DFT results

trigonal Fr₃As₂Br₉ (P-3m1) / r2SCAN + spin-orbit coupling / SOC-induced valence-band spin splitting 0.00 meV / k-linear spin-splitting coefficient of the valence band 0.00 eV Å / spin splitting of the conduction band 0.00 meV / conduction-band spin-splitting coefficient α 0.00 eV Å